Calculated properties

Q: What does LDA give for ScAlN2 (Pna21) (-2.25% biaxial strain in the (100) plane, other dimensions held)?
A: The mean electron effective mass is 1.05 electron masses.

Task: estimate the PBE result for HgLi2SiTe4 (I-42m, No. 121).
Answer: mean electron effective mass 0.13 electron masses

Task: estimate the LDA result for Al7As6Sb (I-4m2, No. 119) (remark: doubtful).
Answer: mean electron effective mass 0.44 electron masses

Q: What does PBE give for SnHfSrBaO6 (Pmmm, No. 47) (uniaxially strained by +1.6% along [010], zero transverse strain)?
A: The mean electron effective mass is 0.34 electron masses.

Q: What does r2SCAN give for CdPbSeTe (Pmm2)?
A: The mean electron effective mass is 0.29 electron masses.

Task: estimate the PBE result for Al2B3N5 (R3m, No. 160) (-1.5% uniaxial deformation along [0001]).
Answer: mean electron effective mass 0.44 electron masses

Task: estimate the r2SCAN result for Ge2Si (I-4m2, No. 119) (-2% equibiaxial strain in (110)).
Answer: mean electron effective mass 0.27 electron masses

Q: What does r2SCAN give for TiSiO4 (P-3m1, No. 164)?
A: The mean electron effective mass is 1.29 electron masses.

Task: estimate the PBE result for Cu3Ag3N2 (P-4m2, No. 115) (-1.5% uniaxial deformation along [110]).
Answer: mean electron effective mass 0.62 electron masses

Q: What does PBE give for BiNbLi2O6 (R-3, No. 148) (+1.5% equibiaxial strain in (0001))?
A: The mean electron effective mass is 0.73 electron masses.

Task: estimate the r2SCAN result for SnCdO3 (R32, No. 155) (under 5 GPa).
Answer: mean electron effective mass 0.20 electron masses

Q: What does optB88-vdW give for ScLiO2 (P4_12_12, No. 92)?
A: The mean electron effective mass is 0.63 electron masses.